DFT results

DFT-PBEsol predicts that rock-salt BaTe [Fm-3m] has a calculated lowest direct bandgap of 1.797 eV.
PBE0 gives In5GaAl4P4As6 [Pm] a calculated Eg of 2.14 eV.
DFT (LDA) predicts that Nb2TiVO8 [Cm] has an average DOS within approximately ±0.4 eV of the Fermi level of 0.441 states/eV per atom, a spin polarization around the Fermi energy of 45.81 % and a highest spin moment of any atom of 1.219 μ_B.
DFT-PBE gives MgZnGe4O10 [Amm2] a mass density of 5.048 g/cm³, a mean nearest-neighbour (NN) spacing of 1.886 Å, a cell parameter a of 9.908 Å, a b lattice parameter of 3.644 Å, a lattice parameter c of 9.842 Å and a mean nearest-neighbour (NN) distance of magnesium for a coordination number of 6 of 2.090 Å.